Calculated properties

HSE06-D3(BJ)//r²SCAN+rVV10 gives the reaction O-Sn(NMe2)3* + H2O + H2O → O-Sn(NMe2)2(OH)* + HNMe2 + H2O (co-reactant's ligand exchange; following O-H* + Sn(NMe2)4 → O-Sn(NMe2)3* + HNMe2; the grafted Sn is bonded to one O of the surface) on SiO2(101) surface (α-cristobalite) bearing 4.9 OH/nm² as single silanols (surface supercell of 1.63 nm²) (remark: r2SCAN+rVV10 missed its lab check on barriers) an activation barrier (from the adsorbed state) of 0.34 eV, a transition-state energy (relative to the separated reactants) of -0.86 eV, a reverse barrier (from the adsorbed products) of 0.58 eV and an overall barrier (largest rise from any state to a later one, desorption included) of 1.29 eV.
rev-vdW-DF2//r²SCAN+rVV10 gives the reaction Si-H* + Ru(chd)(CO)3 → Si-Ru(CO)3(chd·H)* (Ru(chd)(CO)3 = tricarbonyl(1,3-cyclohexadiene)ruthenium) on Si(100)-2×1:H, with a single H on every dimer atom (supercell area of 1.18 nm²) (remark: r2SCAN+rVV10 missed its lab check on barriers; the saddle may be that of another motion) an activation barrier (from the adsorbed state) of 1.21 eV and a transition-state energy (relative to the separated reactants) of 0.74 eV.